First-principles data

- otherwise H-covered Si(001)-(2×1) with SB steps (nonrebonded), reaction SbH3(g) → SbH2* + H* (dissociative adsorption) at two neighbouring atoms of a step's edge (bare Si and bare Si), 4.73 nm² slab cell: HSE06-D3(BJ)//r²SCAN+rVV10 (remark: not checked against measurements; a structure isn't fully relaxed; its electronic state is in doubt) binding energy before reaction (negative if bound) -0.57 eV
- bare α-quartz SiO2(0001), closed by siloxane bridges, reaction N2H4 → NHNH2* + H* (dissociative adsorption), 1.44 nm² cell: HSE06-D3(BJ)//r²SCAN+rVV10 (remark: not checked against measurements) initial-state adsorption energy ΔE_ads (negative if energetically favourable) -0.33 eV, ΔE from isolated reactants to the product in its lowest-energy configuration found -0.25 eV
- clean germanium (111) surface with a 2×2 array of adatoms, reaction GaCl3(g) → GaCl2* + Cl* (dissociative adsorption; GaCl2 goes to the Ge rest atom and Cl to the Ge adatom) at an adatom and the nearest rest atom (bare Ge and bare Ge), 1.66 nm² slab cell: HSE06-D3(BJ)//r²SCAN+rVV10 (remark: not checked against measurements) binding energy before reaction (negative if bound) -2.02 eV, E(product) − E(separated reactants) -1.75 eV
- bare wurtzite ZnO(10-10), reaction H2O → OH* + H* (dissociative adsorption), periodic cell with a 1.34 nm² cross section: r²SCAN+rVV10 (remark: not checked against measurements) initial-state adsorption energy ΔE_ads (negative if energetically favourable) -1.30 eV, E(product) − E(separated reactants) -1.32 eV